According to HSE06 ΔSCF on r2SCAN+rVV10 geometries, a surface O atom (bonded to 2 Zn, and to Mo of the adsorbate; 0.1 Å above the adsorbate-free surface's top heavy atom; one of 2 alike) beside reacted MoO2Cl2 (split into ClMoO2 (on O and Zn) and Cl (on Zn)) on bare wurtzite ZnO(10-10) (coverage 0.75 per nm²) (remark: its lab check passed, but had no case like this; other products may be lower) has an EB(O 1s) (adsorbate-free surface E_vac = 0, calibrated to one experimental line) of 535.37 eV and an O 1s CLS relative to the substrate component of 0.00 eV.

At the PBEsol ΔSCF on r2SCAN+rVV10 geometries level, a surface O atom (bonded to H and 2 Ti, and to Ti of the adsorbate; donating an H bond to O; 1.2 Å below the adsorbate-free surface's top heavy atom) beside the adsorbed product of the step O-H* + Ti(OEt)4 → O-Ti(OEt)3* + EtOH on hydroxylated anatase TiO2(001) at a terminal OH coverage of 4.7 nm⁻² (coverage = 0.78/nm2) (remark: its lab check passed, but had no case like this; the real surface's full reconstruction is left out; the product may have lower forms) shows an EB(O 1s) (adsorbate-free surface E_vac = 0, calibrated to one experimental line) of 536.96 eV and an O 1s CLS relative to the substrate component of 1.28 eV.